Computed values

* outward diffusion of H at the Al/Ru-terminated RuAl(110) surface, the most weakly bound atom of an adsorbed layer of 10.5 H atoms/nm² (8 per cell), with the others left on the surface, from its most stable site up to 2.15 Å deep to that on the surface: r2SCAN+rVV10 on rescaled rev-vdW-DF2 geometries (remark: not checked against measurements; the slab may have a lower magnetic state) energy barrier for the entire pathway, neglecting zero-point vibrational energy 0.09 eV
* fluorinated monoclinic HfO2(-111), with 18.3 F per nm², etch step *HfF4 + *O + HF(g) + HF(g) → *HfF4-F + *O-H + HF(g) (HF splitting its H-F bond over HfF4 and O, with a second HF as the proton's relay), at a site where one Hf atom starts bonded to O at 1.96, O at 1.98, O at 2.22, F at 2.01, F at 2.05, F at 2.14, F at 2.34 Å, 1.31 nm² cell: HSE06-D3(BJ)//r2SCAN+rVV10 (remark: not checked against measurements; a better way to the gas may need less; the surface is metastable, as it has a lower form) max_(i<j) (E$_{j}$ − E$_{i}$) along the reaction path, including desorption 1.80 eV
* outward O diffusion at the mixed Mo/Si-terminated (110) surface of tetragonal MoSi$_{2}$, 1.9 O atoms/nm², from its most stable site 2.15 to 4.3 Å deep to that up to 2.15 Å deep: RPBE on rescaled rev-vdW-DF2 geometries (remark: not checked against measurements) energy barrier for the entire pathway, neglecting zero-point vibrational energy 0.79 eV
* bare IrO2(110), etch step *OH + *OH → *O + H2O(g) (H2O forming from OH and a neighbouring OH; once the site has reacted with 2 HCl), 1.20 nm² cell: RPBE//r2SCAN+rVV10 (remark: not checked against measurements; a better way to the gas may need less; a structure isn't fully relaxed; its electronic state is in doubt; the initial surface may have a lower form) max_(i<j) (E$_{j}$ − E$_{i}$) along the reaction path, including desorption 2.58 eV
* OH-terminated a-SiO$_{2}$, 4.1 OH/nm², etch step (*O)SiF3 + HF(g) + NH3(g) → *OH + NH3(g) + SiF4(g) (HF breaking the last Si-O back bond, with NH3 as the proton's relay; once the site has reacted with 1 HF), at a site where one Si atom starts bonded to F at 1.56, F at 1.57, F at 1.57, O at 1.59 Å, 1.45 nm² cell: RPBE//r2SCAN+rVV10 (remark: r2SCAN+rVV10 missed its lab check on barriers; a barrierless path may exist; a better way to the gas may need less; a higher saddle may lie on the way; one patch of a glass that a learned potential made; one site of one small amorphous model; the saddle covers only a later part of the step; the surface is metastable, as it has a lower form) max_(i<j) (E$_{j}$ − E$_{i}$) along the reaction path, including desorption 0.65 eV
* N diffusion into the Sc-terminated ScSi(010) surface, axes c < a < b, the most weakly bound atom of an adsorbed layer of 10.3 N atoms/nm² (6 per cell), with the others left on the surface, from its most stable site up to 2.15 Å deep to that 2.15 to 4.3 Å deep: rev-vdW-DF2 (remark: not checked against measurements) energy barrier for the entire pathway, neglecting zero-point vibrational energy 1.37 eV, shift in activation energy due to zero-point vibrations -0.03 eV, kinetic prefactor (300 °C) 7.3e+12 s⁻¹
* silicon in-diffusion at Pt(111), 2.1 Si atoms/nm², from its most stable site on the surface to that up to 2.15 Å deep: BEEF-vdW on rescaled rev-vdW-DF2 geometries (remark: not checked against measurements; a lower route may have been missed; the saddle leads to a state with a displaced host atom) energy barrier for the entire pathway, neglecting zero-point vibrational energy 0.69 eV